Calculated properties

According to PBEsol, Nb substituting for Mo in a sheet of WMoO4 (1 in 6) has a lattice parameter a of 2.818 Å, a lattice constant b of 4.882 Å, a thickness between the outermost atoms of 2.433 Å, an average nearest-neighbor distance at the 6-coordinate dopant site of 2.069 Å and a per-atom area change ΔA/A0 of 1.100 %.